Compound, Case, Functional, Remark, Result
N on O's site near the interface of SiO2 on the polar faces of GaN, "5.8 Å into the amorphous SiO2 from interface 1, the Ga face, (0001), of GaN against SiO2, at a site bonded to 2 Si", HSE06, one site in one model; this method missed its lab check, "isotropic N-14 hyperfine coupling constant of the atom with the largest spin density, charge state 0 27.0 MHz"
V_O + N near the interface of a-HfO₂ on a-InGaZn₄O₇, 0.2 Å from interface 1 on the amorphous HfO₂ side, HSE06, one site in one model; this method missed its lab check, "isotropic N-14 hyperfine coupling constant of the atom with the largest spin density, charge state +3 22.5 MHz"
V_O + N near the interface of a-HfO₂ on a-SiO₂, 2.7 Å from interface 1 on the amorphous HfO₂ side, HSE06, one site in one model; the defect moves or rebonds away from this site; this method missed its lab check, "isotropic N-14 hyperfine coupling constant of the atom with the largest spin density, charge state +2 30.0 MHz"
"near-interface Si dangling bond (three N neighbours) with an extra F, Si₃N₄ on polar-face Al₀.₂₅Ga₀.₇₅N", "Al₀.₂₅Ga₀.₇₅N(0001̄)/a-Si₃N₄, N face, interface 2, distance 1.0 Å into a-Si₃N₄", HSE06, one site in one model; this method missed its lab check, "isotropic N-14 hyperfine coupling constant of the atom with the largest spin density, charge state +1 29.3 MHz"
O-site N with added F close to the a-HfO₂/a-In₂O₃ interface, 0.6 Å from interface 1 on the amorphous In₂O₃ side, HSE06, one site in one model; its depth differs with its charge; this method missed its lab check, "isotropic N-14 hyperfine coupling constant of the atom with the largest spin density, charge state -1 28.2 MHz"
interfacial O-vacancy–NH complex at the orthorhombic Hf₀.₅Zr₀.₅O₂(100)/amorphous SiO₂ interface, "d = 0.3 Å from interface 1, in the o-Hf₀.₅Zr₀.₅O₂ region", HSE06, one site in one model; the passivant doesn't stay bonded at the defect; its depth differs with its charge; this method missed its lab check, "isotropic N-14 hyperfine coupling constant of the atom with the largest spin density, charge state +3 30.4 MHz"
N on O's site near the interface of amorphous Al2O3 on amorphous InGa3Zn2O8, "0.7 Å into the amorphous Al2O3 from interface 1, at a site bonded to 3 Al", HSE06, one site in one model; this method missed its lab check, "isotropic N-14 hyperfine coupling constant of the atom with the largest spin density, charge state +2 32.0 MHz"
a Ga vacancy near the interface of SiO2 on the polar faces of Al0.25Ga0.75N, "0.8 Å into the Al0.25Ga0.75N from interface 1, the metal face, (0001), of Al0.25Ga0.75N against SiO2, at a site bonded to 3 N + 1 O", HSE06, one site in one model; this method missed its lab check, "isotropic N-14 hyperfine coupling constant of the atom with the largest spin density, charge state -2 33.2 MHz"